First-principles data

## Co2HfSi2 (No. 139), Ge_{Co} defect, 1 in 10
PBEsol results
mean density of states in a window of roughly ±0.4 eV centred on E_F: 0.554 states/eV per atom

## MgCu5 (C2/m), (100) surface, 11.6 Å film
HSEsol results
remark: doubtful: it includes the strain energy of another functional's geometry
γ_surf: 1.71 J m⁻²